Simulation summary

- a single Mn adatom on bare GaN(10-10): r²SCAN+rVV10 (remark: this method missed its lab check on barriers) hopping diffusion barrier in the second easiest direction 1.482 eV